Simulation summary

Task: estimate the HISS result for C on Ga's site with added H near the interface of Al2O3 on cation-terminated In0.5Ga0.5As(001) (In0.5Ga0.5As side, 2.9 Å from interface 1, i.e. the upper (001) face of In0.5Ga0.5As with cation termination meeting Al2O3) (remark: one site in one model; one charge is only metastable; includes a wider rearrangement of the stack; the defect moves or rebonds away from this site; the same calculation in HSE06 missed its lab check).
Answer: E(+1/0) − EV, with EV of In0.5Ga0.5As -0.28 eV, E(0/-1) − EV, with EV of In0.5Ga0.5As 2.20 eV and E(0/-2) − EV, with EV of In0.5Ga0.5As 1.51 eV